Computed values

ordered CdSe0.5S0.5 [I-42d], temperature: 300 by derived from AMSET without the carriers' screening of phonons (r2SCAN's bands fitted to HSE06's, with spin-orbit coupling), and from the phonons' Boltzmann equation (r2SCAN+rVV10) => maximum n-type thermoelectric figure of merit at 300 K using the computed κL 0.012
alpha-ScO(OH) [Pnma] by derived from AMSET without the carriers' screening of phonons (r2SCAN's bands fitted to HSE06's, with spin-orbit coupling), and from the phonons' Boltzmann equation (r2SCAN) => maximum n-type thermoelectric figure of merit at 300 K using the computed κL 0.018